Within PBEsol ΔSCF on HSE06 geometries, an O atom (bonded to 3 Si at 1.77 to 1.81 Å; 4.0 Å from the defect's centre; 4.0 Å into the amorphous SiO2 from the interface) at an O vacancy (charge +2; 3.5 Å into the amorphous SiO2 from the interface) in a stack of monoclinic HfO2(001) slab supported on non-crystalline SiO2 (remark: atoms' shifts narrowly missed their lab check; one small model of the interface; includes a wider rearrangement of the stack; atoms move off their sites; includes this model's interface dipole; not converged with the cell's size) is found to have an O 1s binding energy shift with respect to the average peak position within the monoclinic HfO2 without the defect of 4.10 eV and an initial-state binding-energy shift ΔE_init of O 1s w.r.t. the interior average of pristine monoclinic-phase HfO2 of 2.87 eV.
Within r²SCAN, an O atom (bonded to 1 In, 1 Ga and 1 Zn; 2.49 Å from the defect) at interstitial H (charge -1; as a hydroxyl; nearest metals Zn at 2.6 Å, Zn at 2.7 Å, In at 2.7 Å, Ga at 3.1 Å and Ga at 3.3 Å) in amorphous-phase InGaZnO4 (remark: such values missed their lab check; a learned potential made the glass; metals trap two of the electrons, and in HSE06 such forms are almost never as stable as charge +1; includes a lasting rearrangement of the glass) is found to have a C_Q (e²qQ/h) of ¹⁷O of -4.82 MHz and a quadrupolar asymmetry parameter η_Q of 0.89.
The reaction N-AlCl2* + NH3 → N-AlCl(NH2)* + HCl (co-reactant's ligand exchange; following N-H* + AlCl3 → N-AlCl2* + HCl; the grafted Al is bonded to one N and two NH2 of the surface) on β-Si3N4(0001) surface with 6.0 NH2/nm² and 6.0 NH/nm² (in-plane supercell area 1.50 nm²) was studied in transition-state theory on r2SCAN+rVV10 (remark: this method missed its lab check on barriers; the products lie above the transition state), where its log10[k(300 °C)/s⁻¹], starting from an intermediate equals 5.7 and its log10[k(400 °C)/s⁻¹], starting from an intermediate equals 6.7.
An O atom (bonded to 2 Si at 1.57 to 1.74 Å with an angle of 154°; 3.5 Å from the defect's centre; 4.7 Å into the amorphous SiO2 from the interface) at an O dangling bond (backed by one Si) (charge -1; 3.1 Å into the amorphous SiO2 from the interface) in a stack of structural model 4 of SiO2 on (001)-oriented Si was studied in PBEsol ΔSCF on HSE06 geometries (remark: atoms' shifts narrowly missed their lab check; one small model of the interface), where its O 1s chemical shift from the average binding energy in the bulk-like region of the amorphous SiO2 in the absence of the defect equals -2.32 eV, its initial-state contribution to the O 1s core-level shift relative to the mean line position inside defect-free amorphous SiO2 equals -2.11 eV and its final-state term in ΔE_B(O 1s), taking the interior mean of the defect-free amorphous SiO2 as zero equals -0.21 eV.
An ordered monolayer of the thiol C6H6S (R-SH → RS* + H*, R = phenyl, H* on a surface anion) on adsorbate-free monoclinic HfO2(-111) surface was studied in BEEF-vdW on rev-vdW-DF2 geometries (remark: not checked against measurements; a small difference, which magnifies errors; at one density or more, protons moved, so the layer isn't quite the equation's product), where its reaction energy ΔE_r per molecule inserted into the monolayer (from 2.29 to 4.58 molecules/nm², negative if downhill) equals -0.1 eV.
Within r2SCAN+rVV10, a free-standing (112) slab of tetragonal (P42/nmc) Hf0.5Zr0.5O2 with 8 cation layers (hkl relative to a 3.6 Å × 3.6 Å × 5.2 Å cell, alternating Hf and Zr cation planes, unpassivated) (remark: not checked against measurements; the film left that phase as it relaxed, and what it became depends on the search) is found to have a ⟨M–O⟩ bond length of 2-coordinated surface O atoms of 2.00 angstrom, a mean Bader charge q_B of μ_2-O at the surface of -1.26 e, a ⟨M–O⟩ bond length of 3-coordinated surface O atoms of 2.11 angstrom and a mean Bader charge q_B of μ_3-O at the surface of -1.31 e.
Within optB88-vdW//rev-vdW-DF2, the reaction MoO2Cl2* + SiI3* → MoO2Cl* + SiClI3* on Si-terminated tetragonal MoSi2(112) (remark: this method puts whole depositions too far uphill; the surface itself rearranges; an adsorbate has partly split) is found to have an energy of reaction with all species adsorbed separately of -0.61 eV.
Mo(CO)6 adsorbed on a full inhibitor layer of 1,3-dimethylimidazol-2-ylidene (bound by IMe + H* → C5H9N2*; 0.7 per nm²) on amorphous SiO2 with 4.1 OH per nm² (1.45 nm² cell) was studied in r2SCAN+rVV10 (remark: one patch of a glass that a learned potential made; the slab has a lower form), where its minimum interatomic distance between O of the adsorbed molecule and H of the substrate surface equals 2.04 angstrom, its elevation of the precursor's Mo above the highest non-hydrogen atom of the undisturbed layer equals 2.0 angstrom and its net Bader charge of the adsorbed molecule equals -0.01 e.